- Al1 In2 Sb3 (100) in No. 59, slab thickness = 5.0 Å: LDA (remark: doubtful) density of states within about 0.2 eV of the Fermi level 0.305 states/eV per atom
- In2 S3 (110) in No. 44, slab thickness = 11.2 Å: HSE06 ionization potential 7.2 eV